Crystal; Space group; System; Method; Remark; Absorption onset (α = 1 μm⁻¹) [eV]
InLiTe2; Pmc21, No. 26; gap: G0W0, wavelength: 589, thickness: 500; r2SCAN+rVV10 with independent particles and G0W0's gap, where absorption reaches 1 per μm; -; 2.38
Ba2CuO3; C2/m; -; r2SCAN+U with independent particles and r2SCAN+U's gap, where absorption reaches 1 per μm; by direct transitions alone, 0.07 eV above the indirect gap; 0.76
LaNO2Ti; I212121, No. 24; gap: HSE06, wavelength: 589, thickness: 500; r2SCAN with independent particles and HSE06's gap, where absorption reaches 1 per μm; by direct transitions alone, 0.03 eV above the indirect gap; 2.32
CuSbSeTe; P3m1, No. 156; -; r2SCAN with independent particles and HSE06's gap, where absorption reaches 1 per μm; by direct transitions alone, 0.14 eV above the indirect gap; 1.19